Calculated properties

Compound & Space group & System & Functional & Remark & Result \\
\hline
Fe3Co3Ni2 & Fmmm & - & SevenNet-l3i5 (machine-learned potential) & - & bulk modulus K 231 GPa \\
Al2TiO5 & Pnnm & +3% biaxial strain in the (010) plane & DFT (r2SCAN) & doubtful: two programs disagree under PBEsol & strain energy per atom 17.50 meV per atom \\
MnFe2In & P4/mmm & - & DFT-LDA & - & density of states within about 0.2 eV of the Fermi energy 1.039 states/eV per atom; ⟨vF⟩ 2.551 10⁵ m/s; spin polarization ratio near the Fermi energy 15.50 %; Hill shear modulus 66.03 GPa; E_VRH 174.5 GPa; stiffness matrix element C11 204.7 GPa \\
Hf2FeIr2NiAl2 & P-4m2 & - & r2SCAN+SOC & - & density of states within about 0.2 eV of the Fermi energy 0.430 states/eV per atom; maximum absolute local orbital moment 0.010 μB \\
B3AlN3As & Pmm2 & - & hybrid DFT (HSE06) & doubtful: it includes the strain energy of another functional's geometry & formation energy -0.66 eV atom⁻¹ \\
HfTiTa2Si4 & Pmmm & - & hybrid DFT (HSE06) & - & formation energy -0.40 eV atom⁻¹ \\
ErZrCo2 & Amm2 & - & DFT (PBEsol) & - & formation energy -0.18 eV atom⁻¹ \\
ZrRu7 & Fm-3m & - & DFT (r2SCAN) & - & bulk modulus K 286 GPa \\
Al5P2As2Sb & R3m & - & DFT (PBEsol) & doubtful: the gap is so narrow that the bands may be inverted & hole effective mass (harmonic mean over directions) 0.279 m_e \\
Ca2Sb2O7 & P2_1 & - & MACE-MPA-0 (machine-learned potential) & - & lowest optical-branch frequency at the BZ center (negative for an imaginary mode) 58.95 cm-1 \\
C10O10Mn2 & C2/c & on the lattice of C10O10Tc2 & r2SCAN+rVV10 & doubtful & CBM effective mass 5.94 m_e \\
SrAu2GeO4 & I222 & -3% uniaxial strain along [010] & DFT (PBEsol) & - & volume 15.8 Å3/atom \\
Zr2InN & P63/mmc & +0.8% biaxial strain in the (0001) plane & SevenNet-0 (machine-learned potential) & - & strain energy per atom 0.708 meV per atom; mean in-plane stress σ∥ (positive = tensile) 0.803 GPa \\
Cs4RuO4 & C2/m & - & hybrid DFT (HSE06) & - & magnetic moment per atom 0.22 μB per atom \\
Bi2AsS2 & C2/m & - & hybrid DFT (HSE06) & - & computed direct band gap 0.763 eV; optical transition energy (median) 3.578 eV \\
Pd5Ag2Te & I4mm & - & SevenNet-0 (machine-learned potential) & without LO-TO splitting & ω_max(Γ) 186 cm-1 \\
CdAs2 & I4_122 & +1% biaxial strain in the (110) plane & DFT (PBEsol) & - & volume 25.0 Å3/atom \\
YScSe & P4/nmm & -1.6% biaxial strain in the (001) plane & MACE-MPA-0 (machine-learned potential) & - & volume 21.6 Å3/atom \\
Zr3GeP & P-1 & - & hybrid DFT (HSE06) & doubtful: it includes the strain energy of another functional's geometry & formation energy -0.98 eV atom⁻¹ \\
BaTa4O6 & P4/mmm & - & DFT (r2SCAN) & - & bulk modulus K 220 GPa \\
CaNi2GeSi & P4/nmm & on the lattice of CaPt2GeSi & DFT (r2SCAN) & - & bulk modulus K 48 GPa \\
PdAl2F5 & P4/mmm & - & vdW-DF-cx & - & density of states within about 0.2 eV of the Fermi energy 0.098 states/eV per atom \\
VTaNbN3 & P3m1 & - & DFT (r2SCAN) & - & theoretical density 10.08 g/cm³; mean NN distance 2.139 Å; a-axis length 3.055 Å; cell length c 7.480 Å; average of the 6 shortest interatomic distances from the V site 2.103 Å \\
CaLa2PbO6 & R-3 & - & MACE-MPA-0 (machine-learned potential) & - & bulk modulus K 84 GPa \\
Ti3GeN2 & P6_3/mmc & - & DFT-LDA & - & density of states within about 0.4 eV of the Fermi energy 0.462 states/eV per atom \\
Mg3LaY2Ag3 & Amm2 & - & DFT (PBEsol) & - & a-axis length 3.985 Å; lattice parameter b 13.55 Å; cell length c 7.847 Å; theoretical density 5.592 g/cm³; mean NN distance 2.905 Å \\
AgBi2 & P-3m1 & - & DFT (PBEsol) & - & volume 27.4 Å3/atom \\
CsCl-type YSb & - & - & DFT (r2SCAN) & - & density of states within about 0.2 eV of the Fermi energy 0.624 states/eV per atom \\
FeIr3 & Pm-3m & +0.75% biaxial strain in the (111) plane & MACE-MPA-0 (machine-learned potential) & - & strain energy per atom 3.230 meV per atom; mean in-plane stress σ∥ (positive = tensile) 4.815 GPa \\
C12H12Cl4N2Pd & P-1 & - & r2SCAN+rVV10 & doubtful & hole effective mass (harmonic mean over directions) 2.311 m_e \\
ZrS & P-62m & - & DFT (r2SCAN) & - & density of states within about 0.2 eV of the Fermi energy 0.290 states/eV per atom; Hill shear modulus 56.70 GPa; E_VRH 147.5 GPa; stiffness matrix element C11 178.5 GPa; stiffness matrix element C12 102.8 GPa; stiffness matrix element C13 79.98 GPa \\
V4AlB5 & Amm2 & at 1.5 GPa & PET-OMAD-S (machine-learned potential) & - & volume 9.3 Å3/atom \\